DFT results

formula, symmetry, method, ε_elec from r2SCAN
CsAlS2, "C2/c, #15", r2SCAN, 3.70
BiVO4, "C2, #5", r2SCAN, 4.53
CaSnO3, "Pnma, #62", r2SCAN, 3.94
Sr4Sb2Se, I-42d, r2SCAN, 7.53